MoNNb [P4/nmm], ε_biax = +2% in the (001) plane by r²SCAN (remark: without LO-TO splitting) => highest phonon wavenumber at q = 0 (without LO–TO splitting) 592 cm-1
AgF8ScSr2 [I4/mmm] by PBEsol (remark: without LO-TO splitting) => highest phonon wavenumber at q = 0 (without LO–TO splitting) 427 cm-1
Cu2Ga2STe3 [C2], under biaxial strain of +2% in the (001) plane, other dimensions fixed by r²SCAN (remark: without LO-TO splitting) => highest phonon wavenumber at q = 0 (without LO–TO splitting) 276 cm-1
1T-NbSe2, under 4 GPa pressure by GFN1-xTB (tight binding) (remark: without LO-TO splitting) => highest phonon wavenumber at q = 0 (without LO–TO splitting) 297 cm-1
ZnO2 [Pa-3], +1% biaxial strain in the (110) plane, other dimensions held by r²SCAN (remark: without LO-TO splitting) => highest phonon wavenumber at q = 0 (without LO–TO splitting) 872 cm-1
VZn2Al [P4/mmm] by PET-OMAD-S (machine-learned potential) (remark: without LO-TO splitting) => highest phonon wavenumber at q = 0 (without LO–TO splitting) 338 cm-1
As4Ga5Sb [Cm] by PBEsol (remark: without LO-TO splitting) => highest phonon wavenumber at q = 0 (without LO–TO splitting) 260 cm-1
MgZr3 [P-6m2] by HSE06 (remark: without LO-TO splitting) => highest phonon wavenumber at q = 0 (without LO–TO splitting) 229 cm-1